DFT results

r2SCAN predicts that solute Mo atoms in IrO2 [P42/mnm] (rich limits from the elemental reference phases or the onset of spontaneous vacancy formation, neglecting secondary compound phases) (remark: this method missed its lab check; this route is in doubt) has an equilibrium activation energy for diffusion by the Ir vacancy mechanism, relative to its most stable site (Ir-rich limit) of 7.93 eV and an equilibrium activation energy for diffusion by the Ir vacancy mechanism, relative to its most stable site (O-rich limit) of 5.08 eV.